DFT results

Task: estimate the DFT (r2SCAN) result for Ti on In's site at the In core of the 90° Shockley partial in InP [F-43m] (Burgers vector 1/6⟨112⟩, line along ⟨110⟩, glide plane (111), core structure: glide set, with the double-period reconstruction, one defect per 16.7 Å of line) (remark: not checked against measurements).
Answer: transition level above the bulk valence band (+1/0, in the bulk) 0.66 eV

Task: estimate the DFT (r2SCAN) result for germanium on the arsenic sublattice at the B-core 90° Shockley partial dislocation in boron arsenide (BAs) [F4̄3m] (Burgers vector 1/6⟨112⟩, line along ⟨110⟩, glide plane (111), core structure: glide set, with the double-period reconstruction, one defect per 13.5 Å of line) (remark: not checked against measurements; includes the potential of a charged line, which depends on the cell).
Answer: transition level above the bulk valence band (0/-1, at the core) 0.17 eV

Task: estimate the DFT (r2SCAN) result for interstitial C at the C core of the 90° Shockley partial in silicon carbide (SiC) [F4̄3m] (Burgers vector 1/6⟨112⟩, line along ⟨110⟩, glide plane (111), core structure: glide set, with the double-period reconstruction, one defect per 12.3 Å of line) (remark: not checked against measurements).
Answer: transition level above the bulk valence band (0/-1, at the core) 1.64 eV, transition level above the bulk valence band (+2/+1, in the bulk) 0.69 eV and transition level above the bulk valence band (+1/0, in the bulk) 1.31 eV

Task: estimate the DFT (r2SCAN) result for Hf interstitial at the Lomer dislocation in silicon (Si) [Fd3̄m] (Burgers vector 1/2⟨110⟩, line along ⟨110⟩, glide plane (001), core structure: 5/7 ring, one defect per 15.4 Å of line) (remark: not checked against measurements; the crystal between the cell's cores is strongly sheared).
Answer: transition level above the bulk valence band (+1/0, in the bulk) 0.63 eV and transition level above the bulk valence band (0/-1, in the bulk) 0.72 eV

Q: What does DFT (r2SCAN) give for V_Ga at the perfect screw dislocation core in gallium arsenide (GaAs) [F4̄3m] (Burgers vector 1/2⟨110⟩, line along ⟨110⟩, core structure: glide set, reconstructed with a double period, one defect per 16.0 Å of line) (remark: not checked against measurements)?
A: The transition level above the bulk valence band (+1/-1, at the core) is 0.24 eV, the transition level above the bulk valence band (+1/-1, in the bulk) is 0.19 eV, the transition level above the bulk valence band (-1/-2, in the bulk) is 0.30 eV and the transition level above the bulk valence band (-2/-3, in the bulk) is 0.53 eV.

Task: estimate the DFT (r2SCAN) result for interstitial lithium at an a-type threading edge dislocation (TED) in gallium nitride (GaN) [P6₃mc] (Burgers vector 1/3⟨11-20⟩, line along [0001], glide plane (1-100), core structure: 8 ring, one defect per 10.4 Å of line) (remark: not checked against measurements).
Answer: transition level above the bulk valence band (+1/0, at the core) 1.58 eV and transition level above the bulk valence band (0/-1, at the core) 1.66 eV

Task: estimate the DFT (r2SCAN) result for Si replacing P at a full screw dislocation in gallium phosphide (GaP) [F4̄3m] (Burgers vector 1/2⟨110⟩, line along ⟨110⟩, core structure: glide set, reconstructed with a double period, one defect per 15.4 Å of line) (remark: not checked against measurements).
Answer: transition level above the bulk valence band (+1/-1, at the core) 0.43 eV and transition level above the bulk valence band (0/-1, in the bulk) 0.08 eV